Computed values

| formula | symmetry | method | computed minimum direct band gap with spin-orbit coupling [eV] |
|---|---|---|---|
| ordered Hg0.25Cd0.75F2 | Pm-3m, cubic | DFT (r2SCAN) | 2.62 |
| Na5BiO5 | C2/m, monoclinic | DFT (r2SCAN) | 1.67 |
| RbPbSb | Pnma, orthorhombic | r²SCAN+rVV10 | 0.34 |
| Mg3(TeO3)2Cl2 | C2/m, monoclinic | r²SCAN+rVV10 | 3.94 |
| Y2Te4SO14 | P-1, triclinic | DFT (r2SCAN) | 3.97 |
| TlGeF3 | P2_1/m, monoclinic | r²SCAN+rVV10 | 3.62 |
| BeGa2Te4 | I-4, tetragonal | r²SCAN+rVV10 | 1.19 |
| InTeF | P2_1/m, monoclinic | r²SCAN+rVV10 | 1.26 |
| UO2(H3PO2)(H2PO2)2 | P2_12_12_1, orthorhombic | DFT (r2SCAN) | 2.38 |
| HfRuTe | F-43m, cubic | DFT (r2SCAN) | 0.48 |
| KTlSiTe2S | C2/m, monoclinic | r²SCAN+rVV10 | 1.70 |
| K3ReO4 | I-42m, tetragonal | DFT (r2SCAN) | 2.46 |
| C6H16Cl4N2Pb | P2_1/c, monoclinic | r²SCAN+rVV10 | 2.61 |
| Cs2WO4 | C2/m, monoclinic | DFT (r2SCAN) | 5.44 |
| Li4CrWPo2O12 | P1, triclinic | DFT (r2SCAN) | 1.61 |
| BPI3Br3 | Pnma, orthorhombic | r²SCAN+rVV10 | 1.98 |
| Li2Tl(CO3)(PO4) | P2_1/m, monoclinic | DFT (r2SCAN) | 2.32 |
| Rb2Ag2HgCl6 | R-3m | r²SCAN+rVV10 | 1.33 |
| Ba2SnTe4 | P2_1/m, monoclinic | r²SCAN+rVV10 | 0.84 |
| LiTl2AgS4 | I-4 | r²SCAN+rVV10 | 0.64 |
| SnN7H16Se3 | P-1, triclinic | r²SCAN+rVV10 | 2.16 |
| K2PbSnCl6 | R3 | r²SCAN+rVV10 | 2.59 |
| Ba4SiSb4 | P42/nmc | r²SCAN+rVV10 | 0.15 |
| MgCdSnF6 | P312, trigonal | DFT (r2SCAN) | 3.75 |